First-principles data

Compound & System & Functional & Remark & Electron affinity (vertical) [eV] & Electron affinity (adiabatic) [eV] & First VDE of the corresponding monoanion [eV] \\
\hline
gaseous Ge(O)H2 & name: dihydridooxogermanium & ωB97M-V//ωB97X-D3(BJ) & not checked against measurements & 0.46 & 1.08 & 1.93 \\